{"compound": "Cd2FeI6", "space_group": "C2/m, monoclinic", "method": "r2SCAN+U+rVV10", "hole density of states mass [m_e]": 6.9, "effective density of valence states at 300 K [per cm³]": 4.5e+20, "distance to the next valence band of its spin [eV]": 0.00}